Within r²SCAN-D4/SMD//B3LYP-D4 with no outer waters, the aqueous conversion of [Pb(C2H4NO2)(OH)(H2O)] (distorted seesaw, singlet, ligand bound by 1 amine N and 1 carboxyl O) to [Pb(C2H4NO2)(OH)] (trigonal pyramidal, singlet, ligand bound by 1 amine N and 1 carboxyl O) (balanced by liquid water; ligand, in any protonation state: glycinate) (remark: not checked against measurements) is found to have a standard Gibbs energy difference (products − reactants) at 25 °C of -2.6 kJ/mol.

A C atom (in C6H5S; bonded to H and 2 C, and to Ru of the surface; C-C 1.41 to 1.44 Å, C-surface Ru 2.36 Å) of reacted PhSH (split into C6H5S (on O and Ru) and H (on Ru)) on O-precovered Ru(0001) (0.25 ML, hcp sites, 2×2) (coverage 0.99 per nm²) was studied in PBEsol ΔSCF on r²SCAN+rVV10 geometries (remark: not checked against measurements; other products may be lower), where its core-level C 1s binding-energy shift (relative to C bonded to H and 2 C in gaseous PhSH, C-C 1.39 to 1.40 Å, after adding the adsorbate-free surface's work function) equals -0.59 eV.

The band of the Ge-H stretch of GeH bonded to three Si (one mode per cell) at the reacting site after the step O-H* + MoO2Cl2 → O-MoO2Cl* + HCl on Si0.5Ge0.5(100) with every dimer's Si capped by OH and its Ge by H, the OH groups on alternate sides of the row (1.2 nm² cell) was studied in rev-vdW-DF2 (remark: one random arrangement of the alloy; the product may have lower forms), where its harm. freq. equals 2005 cm⁻¹.

Within HSE, N replacing O near the interface of SiO2 on the polar GaN surfaces (2.6 Å into the amorphous SiO2 from interface 2, the N face, (000-1), of GaN against SiO2, at a site bonded to 2 Si, Fermi level at the VBM of GaN, against N2 molecules and O2 molecules) (remark: one site in one model; not checked against measurements) is found to have a formation energy of the defect with charge q = +1 of 3.76 eV, a formation energy of the defect with charge q = 0 of 5.03 eV and a formation energy of the defect with charge q = -1 of 7.17 eV.

a Si dangling bond (backed by three O) with B in place of the Si near the interface of nitrided SiO2 on Si(001) (5.9 Å into the amorphous SiO2 from interface 1) was studied in HSE (remark: one site in one model; not checked against measurements), where its passivation reaction energy (negative if exothermic) exchanging atoms with α-rhombohedral B and Si (Fermi level at mid-gap of Si) equals -1.26 eV.

Rhodium replacing tantalum in CTa2 in P-3m1 was studied in r²SCAN (remark: not checked against measurements), where its defect formation energy of dissolved Rh, chemical potentials fixed by bulk Rh and bulk Ta equals 2.02 eV.

Within RPBE//rev-vdW-DF2, Al(hfac)(CH3)* → Al(CH3)* + hfac* on Rh(100) (hfac: hexafluoroacetylacetonate) is found to have an Ea from the adsorbed reactant of 0.95 eV.

Aluminum replacing titanium neighboring interstitial hydrogen in anatase O2Ti in I41/amd (charge +1, spin 1/2, about Cs symmetry, nucleus: Ti with 6 O at 1.87 to 2.35 Å, 2.35 Å from the atom with the most spin) was studied in r²SCAN on HSE06 geometries (remark: a lower, rearranged state exists), where its ⁴⁷Ti quadrupolar coupling constant equals 33.5 MHz and its net unpaired spin inside the atomic Voronoi polyhedron equals -0.009 electrons.

An ordered monolayer of the thiol C10H5F17S (R-SH → RS* + ½ H2, R = 1H,1H,2H,2H-perfluorodecyl) on bare θ-TaN(0001), ending in Ta (3.84 molecules per nm², 2 per cell) was studied in rev-vdW-DF2 (remark: this kind of calculation missed its lab check), where its ML thickness (top atom of uncoated substrate to top atom of film, leaving out H) equals 14.6 Å.

Lanthanum replacing hafnium neighboring silicon replacing hafnium in o-HfO2 in Pca21 (charge 0, spin 1/2, about C1 symmetry, nucleus: O with 3 Hf at 2.06 to 2.12 Å, 2.56 Å from the atom with the most spin) was studied in HSE (remark: a lower, rearranged state exists; the electron may be partly the host's own), where its ¹⁷O HFC principal value Aii (lowest in magnitude) equals -0.25 MHz, its ¹⁷O principal hyperfine coupling constant (middle by magnitude) equals -0.44 MHz, its largest-magnitude principal value of the ¹⁷O hyperfine tensor equals -24.7 MHz and its core-polarization contribution to the ¹⁷O isotropic hyperfine coupling constant equals 6.70 MHz.

Boron replacing gallium neighboring oxygen replacing arsenic in AsGa (charge 0, spin 1/2, about C3v symmetry) was studied in HSE (remark: this charge is never the stable one), where its total spin population on the As atoms equals 0.13 electrons, its total spin population on the B atoms equals 0.60 electrons, its total spin population on the Ga atoms equals 0.24 electrons and its total spin population on the O atoms equals 0.03 electrons.

Within binary-encounter-Bethe (BEB) theory on Hartree-Fock orbitals with an ωB97M-V threshold, gaseous RhCl2 (name: rhodium dichloride) (remark: not checked against measurements) is found to have a total electron-impact ionization cross section at 12 eV of 0.106 Å².

Interstitial Li in wurtzite GaN in P63mc (charge +1, C3v symmetry, local vibrational mode: the highest of 2, 2-fold degenerate, in a phonon gap) was studied in RPBE at r²SCAN's lattice (remark: its lab check passed, but had no case like this), where its harm. freq. equals 514 cm⁻¹.

Within r²SCAN with HSE06 band edges, interstitial zinc in ordered Ga0.75Al0.25P in P-43m (an ordered alloy, in the growth that favours it most, with chemical potentials relative to the elements of 0 eV for Zn) (remark: a lower state may be missing; the guest may have taken a host atom's site; not checked against measurements) is found to have a formation energy in the 0 charge state with the Fermi level at the valence band maximum of 2.87 eV.

Within GGA-PBEsol, the band of the antisymmetric Hf-N stretch of N bonded to two C and Hf (mixed with the rock of CH3 bonded to N; symmetric N-C stretch of CH3 bonded to N; 2 modes per cell) at the reacting site after the step O-H* + Hf(NMe2)4 → O-Hf(NMe2)3* + HNMe2 on β-Si3N4(0001) with OH and NH coverages of 6.0 and 6.0 nm⁻² (1.5 nm² cell) (remark: the product may have lower forms) is found to have an average length of the stretching bonds of 2.009 Å.

Within HSE06 (relaxed in HSE06) + transition-state theory with r²SCAN prefactors, F interstitial in amorphous InGaZnO4 (mean over sites) (remark: a learned potential made the glass; not checked against measurements; a lower hop is often missed; one hop doesn't show how mobile it is) is found to have a log10 ν for the lowest-barrier F move to another site, ν in s⁻¹, q = -1, at 100 °C of -1.8, a log10 ν for the lowest-barrier F move to another site, ν in s⁻¹, q = -1, at 250 °C of 2.3 and a log10 ν for the lowest-barrier F move to another site, ν in s⁻¹, q = -1, at 400 °C of 4.6.

Within HSE, vacant O site near the junction of GeO2 with the (001) surface of Ge (2.7 Å into the amorphous GeO2 from interface 1, at a site bonded to 2 Ge) (remark: one site in one model; a metastable level; includes a wider rearrangement of the stack; the carrier is trapped on other atoms nearby; its rebonding leaves an atom further out short of a bond; not converged with the cell's size; a charge may be bound only by the small cell; this method missed its lab check) is found to have a charge transition level above the Ge VBM for -1 → -2, at the fixed geometry of the initial charge state of 0.63 eV, an E_rel (q: -1 → -2, after the vertical transition) of 0.38 eV and a ΔQ (-1/-2) of 5.2 amu^½ Å.

Within ωB97M-V/SMD//B3LYP-D4, the aqueous oxidation of the Si-Si bond of Si(OH)F-Si on an edge of a ten-atom cage cut from silicon and capped with H, as on a (100) face (a cluster model of silicon) by H2O2 with F⁻ (3 further explicit waters, etchant at 1 mol/L, its parts already together, multistep oxidation) (remark: this method missed its lab check) is found to have a gas-phase electronic component of the free-energy barrier at 25 °C of -116.8 kJ/mol, a solvation contribution to the Gibbs free energy of activation (implicit solvent, 25 °C) of 102.9 kJ/mol, a ΔZPE term of the free-energy barrier ΔG‡ at 25 °C of -2.4 kJ/mol, a thermal enthalpy term ΔH‡_therm of the Gibbs energy of activation at 25 °C of 0.0 kJ/mol and a contribution of the entropy of activation to ΔG‡ at 25 °C (−TΔS‡) of 55.8 kJ/mol.

Within r²SCAN, an O atom (bonded to 1 In and 3 Zn; 2.85 Å from the defect) at an O vacancy with one H 3.7 Å away (charge -1; as H on metal; the missing O was bonded to 1 Ga and 3 Zn; the metals nearest to the vacant site are Ga at 1.3 Å, Ga at 1.7 Å, Zn at 2.3 Å, Zn at 3.3 Å and Zn at 3.4 Å) in non-crystalline In–Ga–Zn oxide with [In]:[Ga]:[Zn] = 1:3:6 (remark: such values missed their lab check; a learned potential made the glass; metals trap two of the electrons, and in HSE06 such forms are almost never as stable as charge +1) is found to have a nuclear quadrupole coupling constant C_Q of ¹⁷O of -2.27 MHz and an EFG asymmetry parameter η of 0.79.

Within HSE, antimony replacing tin neighboring zinc replacing tin in rutile O2Sn in P42/mnm (charge +1, spin 1, about C1 symmetry, nucleus: Sn with 6 O at 2.03 to 2.08 Å, 4.68 Å from the atom with the most spin) (remark: the isotropic part lacks core polarization) is found to have an a_iso(¹¹⁹Sn) of 12.7 MHz and a ¹¹⁹Sn dipolar hyperfine coupling T (A∥ = a_iso + 2T) of 0.20 MHz.

Within PBE0-D3(BJ)/SMD//B3LYP-D4, H2O2-induced Zr–N bond breaking without O–O dissociation at an oxidized zirconium nitride surface in water (cluster model: ZrF3-NH2) (3 further explicit waters, etchant at 1 mol/L, a path on which the metal first binds the new group) (remark: this method missed its lab check; the metal has fewer neighbors than in many solids, so may react far more easily than its film; the metal may hold too few waters; ωB97M-V's barriers on metals are below measured ones) is found to have a free energy of activation ΔG_act (25 °C, max. rise from reactants or any prior minimum) of 57.1 kJ/mol and a per-bond log10 TST rate (rate in s⁻¹) for 1 M etchant at T = 25 °C of 2.8.

Within LAK on r²SCAN geometries, an O atom (bonded to 2 In and 2 Ga; 2.51 Å from the defect) at interstitial H (charge +1; as a hydroxyl; nearest metals Ga at 2.4 Å, Ga at 2.4 Å, Ga at 2.4 Å, In at 2.8 Å and In at 2.9 Å) in amorphous ternary oxide containing indium and gallium in a mole ratio of 2 to 1 (remark: such values missed their lab check; a learned potential made the glass) is found to have a nuclear quadrupole coupling constant C_Q of ¹⁷O of -1.88 MHz.

Zinc replacing aluminum neighboring a missing aluminum atom in AlN (charge -1, spin 3/2, about Cs symmetry, nucleus: N with 3 Al at 1.86 to 1.89 Å, 3.49 Å from the atom with the most spin, mean of 2 alike) was studied in HSE, where its spin-up minus spin-down p occupation in the atom's PAW sphere equals 0.484 electrons.

Within r²SCAN ΔSCF, a Ga atom (neighbours O at 1.81, 1.84 and 1.85 Å; H at 1.61 Å; nearest metal Zn at 2.95 Å; 1.61 Å from the defect) at an O vacancy holding one H (charge +1; as H on metal; the missing O was bonded to 1 Ga and 3 Zn; nearest metals Zn at 1.9 Å, Ga at 2.0 Å, Zn at 2.0 Å, Zn at 2.4 Å and Zn at 3.1 Å) in amorphous ternary oxide containing gallium and zinc in a mole ratio of 1 to 5 (remark: not checked against measurements; a learned potential made the glass; without the cell's charged background, about 0.2 eV higher per unit of positive charge) is found to have a ΔBE(Ga 2p) relative to the Ga mean in the defect-free film of -0.51 eV.

Carbon replacing oxygen neighboring tin replacing gallium in monoclinic Ga2O3 (charge 0, spin 1/2, on the Ga site with 6 O at a mean 2.00 Å and the O site with 3 Ga at a mean 1.87 Å, about Cs symmetry, nucleus: O with 3 Ga at 1.84 to 1.96 Å, 2.75 Å from the atom with the most spin) was studied in HSE (remark: this charge is never the stable one), where its isotropic ¹⁷O HFCC equals -31.3 MHz, its A_dip(¹⁷O) (A∥ = A_iso + 2A_dip) equals -7.49 MHz, its ¹⁷O CQ equals 6.38 MHz, its EFG asymmetry parameter η equals 0.03, its net unpaired spin inside the atomic Voronoi polyhedron equals 0.051 electrons and its integrated s spin density inside the atomic PAW sphere equals 0.004 electrons.

Ir_Co at a basal <a>-type edge dislocation in Co in P63/mmc (Burgers vector 1/3⟨11-20⟩, line along ⟨1-100⟩, glide plane (0001), one defect per 8.7 Å of line) was studied in r²SCAN on RPBE geometries (remark: this method missed its lab check in other metals; this method wrongly puts fcc cobalt below hcp), where its binding energy to the dislocation (positive = attractive) equals 0.15 eV.

An O atom (bonded to 1 Ga and 2 Zn at 1.84 to 1.97 Å) in non-crystalline In–Ga–Zn oxide with [In]:[Ga]:[Zn] = 3:2:1 (defect-free, quenched sample 8) was studied in LAK on r²SCAN geometries (remark: such values missed their lab check; a learned potential made the glass), where its nuclear quadrupole coupling constant C_Q of ¹⁷O equals -4.24 MHz.

Within r²SCAN+rVV10//rev-vdW-DF2, the splitting of surface-bound CoH(PF3)4 into adsorbed Co(PF3)4 and one hydrogen adatom on the silicon-terminated (111) face of CoSi2 precovered with 6.1 cobalt atoms per square nanometer (1.49 nm² cell) (remark: the same calculation in rev-vdW-DF2 missed its lab check on clean surfaces' barriers; may include the slab's own magnetism; an adsorbed state may be short-lived; the barrier may be far too high, as the path may not begin at the reactant's lowest pose; the program warned about an electronic state; only an estimate, as no saddle converged) is found to have an Ea from the adsorbed reactant of 0.15 eV.

Within r²SCAN+rVV10, a free-standing (011) film of 8 cation layers cut from polar orthorhombic (Pca21) ZrO2 (polar axis c, at -1.5% biaxial strain, bare) (remark: not checked against measurements; it may have no barrier to the lower form; only metastable) is found to have a ⟨q_Bader⟩ of cations in cation layer 1 (numbered from the surface that P points to) of 2.58 e, a ⟨q_Bader⟩ of cations in cation layer 2 (numbered from the surface that P points to) of 2.65 e, a ⟨q_Bader⟩ of cations in cation layer 3 (numbered from the surface that P points to) of 2.68 e, a ⟨q_Bader⟩ of cations in cation layer 4 (numbered from the surface that P points to) of 2.68 e, a ⟨q_Bader⟩ of cations in cation layer 5 (numbered from the surface that P points to) of 2.68 e and a ⟨q_Bader⟩ of cations in cation layer 6 (numbered from the surface that P points to) of 2.68 e.

Within binary-encounter-Bethe (BEB) theory on G0W0 levels//ωB97X-D3(BJ), gaseous Cu(nacnac)(CNMe) (name: (N,N'-dimethyl-2,4-pentanediiminato)(methyl isocyanide)copper) (remark: not checked against measurements) is found to have a peak total electron-impact ionisation cross-section of 36.0 Å² and an electron ionization (EI) cross-section peak energy of 79 eV.

Within r²SCAN with HSE06 band edges, nickel replacing dysprosium in bixbyite Dy2O3 (on the 8a site with 6 O neighbours at a mean 2.28 Å) (remark: less sure for a partly filled d or f shell; a charge may not be stable; the host's gap may be too narrow; this method missed its lab check) is found to have a trap level Et − Ev (+1/0) of 1.63 eV, a trap depth Ec − Et (+1/0) of 3.82 eV, a trap level Et − Ev (0/-1) of 1.86 eV and a trap depth Ec − Et (0/-1) of 3.59 eV.

iPr-amd adsorbed on Al-terminated Ni2Al3(10-11) (iPr-amd: N,N'-diisopropylacetamidinate) was studied in optB88-vdW//rev-vdW-DF2 (remark: the same calculation in rev-vdW-DF2 missed its lab check), where its ΔEf (vs. CH4(g), NH3(g), H2(g)) equals 3.99 eV.